We ran r²SCAN on Sr₂Zn₅Si₃ (space group P4mm) and found that its ⟨V_Bader⟩(Sr) is 18.1 Å³, its ⟨V_Bader⟩(Zn) is 17.3 Å³ and its ⟨V_Bader⟩(Si) is 22.7 Å³.
We ran r²SCAN on Zr3Mn6P5 (space group Pmmn) and found that its ⟨V_Bader⟩(Zr) is 13.6 Å³, its ⟨V_Bader⟩(Mn) is 11.4 Å³ and its ⟨V_Bader⟩(P) is 17.6 Å³.
We ran r²SCAN on Sr₂Pt₂Ga₃Sn (space group Cm) and found that its ⟨V_Bader⟩(Sr) is 19.5 Å³, its ⟨V_Bader⟩(Pt) is 26.5 Å³, its ⟨V_Bader⟩(Ga) is 20.3 Å³ and its ⟨V_Bader⟩(Sn) is 26.8 Å³.
We ran r2SCAN+U+rVV10 on RbK₂TiBr₆ (space group P1) and found that its ⟨V_Bader⟩(Rb) is 28.0 Å³, its ⟨V_Bader⟩(K) is 22.7 Å³, its ⟨V_Bader⟩(Ti) is 10.5 Å³ and its ⟨V_Bader⟩(Br) is 42.9 Å³.
We ran r²SCAN on Mg₂SbS (space group R3̄m) and found that its ⟨V_Bader⟩(Mg) is 6.2 Å³, its ⟨V_Bader⟩(Sb) is 40.8 Å³ and its ⟨V_Bader⟩(S) is 31.6 Å³.
We ran r²SCAN on Ba₂AlSn₂ (space group Ibam) and found that its ⟨V_Bader⟩(Ba) is 32.7 Å³, its ⟨V_Bader⟩(Al) is 15.9 Å³ and its ⟨V_Bader⟩(Sn) is 53.1 Å³.
We ran r²SCAN on Sc₇Ru₃ (space group C2/m) and found that its ⟨V_Bader⟩(Sc) is 12.8 Å³ and its ⟨V_Bader⟩(Ru) is 33.2 Å³.
We ran r²SCAN on YSc(AsO₄)₂ (space group I4̄m2) and found that its ⟨V_Bader⟩(Y) is 11.4 Å³, its ⟨V_Bader⟩(Sc) is 8.6 Å³, its ⟨V_Bader⟩(As) is 7.6 Å³ and its ⟨V_Bader⟩(O) is 14.1 Å³.
When Hf4AuPN2 (space group P-6m2) is calculated with r²SCAN, the ⟨V_Bader⟩(Hf) is 12.6 Å³, the ⟨V_Bader⟩(Au) is 26.1 Å³, the ⟨V_Bader⟩(P) is 20.2 Å³ and the ⟨V_Bader⟩(N) is 12.5 Å³.
When Mg2IrAg (space group P4/mmm) is calculated with r²SCAN, the ⟨V_Bader⟩(Mg) is 5.4 Å³, the ⟨V_Bader⟩(Ir) is 28.4 Å³ and the ⟨V_Bader⟩(Ag) is 25.9 Å³.
We ran r2SCAN+rVV10 on C₁₃H₁₂F₃IN₂ (space group P1̄) and found that its ⟨V_Bader⟩(C) is 9.8 Å³, its ⟨V_Bader⟩(H) is 6.5 Å³, its ⟨V_Bader⟩(N) is 12.9 Å³, its ⟨V_Bader⟩(I) is 41.6 Å³ and its ⟨V_Bader⟩(F) is 15.7 Å³.
When VMo₁₁ (space group Immm) is calculated with r²SCAN, the ⟨V_Bader⟩(V) is 10.8 Å³ and the ⟨V_Bader⟩(Mo) is 15.9 Å³.
When Ca₃Mg (space group Pm3̄m) is calculated with r²SCAN, the ⟨V_Bader⟩(Ca) is 22.2 Å³ and the ⟨V_Bader⟩(Mg) is 65.8 Å³.
We ran r²SCAN on BaSrMg₂ (space group Cm) and found that its ⟨V_Bader⟩(Ba) is 37.3 Å³, its ⟨V_Bader⟩(Sr) is 28.0 Å³ and its ⟨V_Bader⟩(Mg) is 45.4 Å³.
We ran r2SCAN+U on Li₂CoMn(PO₄)₂ (space group P2₁/m) and found that its ⟨V_Bader⟩(Li) is 3.1 Å³, its ⟨V_Bader⟩(Co) is 9.8 Å³, its ⟨V_Bader⟩(Mn) is 10.2 Å³, its ⟨V_Bader⟩(P) is 2.8 Å³ and its ⟨V_Bader⟩(O) is 14.3 Å³.
We ran r2SCAN+rVV10 on Zr₃Te₄ (space group C2/m) and found that its ⟨V_Bader⟩(Zr) is 16.3 Å³ and its ⟨V_Bader⟩(Te) is 35.4 Å³.
We ran r²SCAN on Ta₃Nb₂ (space group I4/mmm) and found that its ⟨V_Bader⟩(Ta) is 18.6 Å³ and its ⟨V_Bader⟩(Nb) is 17.2 Å³.
We ran r2SCAN+rVV10 on Ba2ZrTe4 (space group P21/m) and found that its ⟨V_Bader⟩(Ba) is 29.8 Å³, its ⟨V_Bader⟩(Zr) is 17.4 Å³ and its ⟨V_Bader⟩(Te) is 50.5 Å³.
We ran r²SCAN on strontium scandate (space group Cmcm) and found that its ⟨V_Bader⟩(Sr) is 15.2 Å³, its ⟨V_Bader⟩(Sc) is 8.5 Å³ and its ⟨V_Bader⟩(O) is 13.9 Å³.
When HfCoCuAl (space group P-3m1) is calculated with r²SCAN, the ⟨V_Bader⟩(Hf) is 14.0 Å³, the ⟨V_Bader⟩(Co) is 18.1 Å³, the ⟨V_Bader⟩(Cu) is 17.9 Å³ and the ⟨V_Bader⟩(Al) is 8.8 Å³.
We ran r²SCAN on Ca₅Rh₂Ag (space group I4/mcm) and found that its ⟨V_Bader⟩(Ca) is 16.9 Å³, its ⟨V_Bader⟩(Rh) is 38.7 Å³ and its ⟨V_Bader⟩(Ag) is 49.9 Å³.
When RbK2GdCr2O8 (space group C2) is calculated with r2SCAN+U, the ⟨V_Bader⟩(Rb) is 26.1 Å³, the ⟨V_Bader⟩(K) is 18.9 Å³, the ⟨V_Bader⟩(Gd) is 14.5 Å³, the ⟨V_Bader⟩(Cr) is 7.8 Å³ and the ⟨V_Bader⟩(O) is 17.2 Å³.
When potassium chromium trifluoride (space group I4/mcm) is calculated with r2SCAN+U, the ⟨V_Bader⟩(K) is 19.2 Å³, the ⟨V_Bader⟩(Cr) is 10.0 Å³ and the ⟨V_Bader⟩(F) is 14.7 Å³.
When Pr₃Au₃Sb₄ (space group I4̄3d) is calculated with r2SCAN+rVV10, the ⟨V_Bader⟩(Pr) is 20.8 Å³, the ⟨V_Bader⟩(Au) is 24.7 Å³ and the ⟨V_Bader⟩(Sb) is 29.9 Å³.